{"compound": "ZrVMo2N4", "space_group": "P-1", "method": "PET-OMAD-S (machine-learned potential)", "remark": "doubtful: the cells may differ in a second way, such as a distortion that only some of them made, so their differences needn't come from the stated change", "energy relative to the P2/m ordering with 44% unlike pairs [meV per atom]": -15.66}